Computed values

## ordered Mg0.2Hg0.8Se0.2Te0.8 [Imm2, #44]
MGGAC results
conduction-band effective mass: 0.08 m₀

## Ba2Pt8As [Cm, #8], neutral platinum vacancy (next to 1 As and 7 Pt), supercell of 33 atoms
SG4 results
average DOS within approximately ±0.4 eV of the Fermi level: 0.577 states/eV per atom